DFT results

Task: estimate the B3LYP-D4/C-PCM with no outer waters result for aqueous [TiO(C5H7O2)2(H2O)] (distorted octahedral, singlet, ligand bound by 4 carbonyl O; ligand, in any protonation state: acetylacetonate).
Answer: bond length from Ti to the ligand's carbonyl O 2.007 Å, bond length from Ti to oxo 1.649 Å and bond length from Ti to water 2.739 Å